Simulation summary

VWO$_4$ [Cmmm], pressurized to 5 GPa
functional: LDA
magnetic moment: 0.00 μB/atom

beta-manganese dioxide [P4$_2$/mnm]
functional: PBE
remark: not the ground state
magnetic moment: 1.00 μB/atom

Co$_3$Pd [P$\bar{6}$m2]
functional: WC
magnetic moment: 1.34 μB/atom

VSiO4 [I41md]
functional: LDA
magnetic moment: 0.17 μB/atom

GdAgMnO4 [P4/nmm]
functional: PBE+U
magnetic moment: 1.43 μB/atom

tetragonal LaCrO2S [No. 123]
functional: r2SCAN
remark: not the ground state
magnetic moment: 0.60 μB/atom

Fe3NiB4 [Pmn21]
functional: PBEsol
magnetic moment: 0.29 μB/atom

Ba$_2$RuNbO$_6$ [P4/mmm], uniaxial [110] strain of +3%
functional: LAK
magnetic moment: 0.11 μB/atom

TiAgPt$_2$ [P4/mmm]
functional: PBEsol
magnetic moment: 0.17 μB/atom

cobalt aluminide [R$\bar{3}$m], +2% biaxial strain parallel to (0001), zero out-of-plane strain
functional: PBEsol
magnetic moment: 0.33 μB/atom

Sr$_2$InNiO$_5$ [Ima2]
functional: PBE+U
magnetic moment: 0.11 μB/atom

Fe2Co3Ni3 [P-4m2], +3% shear strain between [110] and [001]
functional: PBEsol
magnetic moment: 1.47 μB/atom

Sr3Fe2O5 [Immm], +1% biaxial strain in the (001) plane, other dimensions held
functional: LDA
remark: doubtful
magnetic moment: 0.51 μB/atom

ordered MnHg$_{0.5}$Cd$_{0.5}$ [Fm$\bar{3}$m], uniaxial [111] strain of -1.2%
functional: PBE
magnetic moment: 0.00 μB/atom

α-cobalt [P6$_3$/mmc], pressurized to 5 GPa
functional: r2SCAN
magnetic moment: 1.72 μB/atom
observed: Co (P63/mmc) at ambient pressure: saturation moment per atom 1.72 μB (extrapolated to 0 K)

Ti$_3$Mo [Fm$\bar{3}$m]
functional: r2SCAN
remark: doubtful
magnetic moment: 0.65 μB/atom